Simulation summary

When [Sn(NH2OH)(OH)(H2O)2]⁺(aq) (seesaw, singlet, ligand bound by 1 O on N, protonated at amine N; ligand, in any protonation state: hydroxylamine) is calculated with ωB97M-V/SMD//B3LYP-D4 with 12 explicit outer waters, the Σq_IAO(outer H2O) is 0.14 e.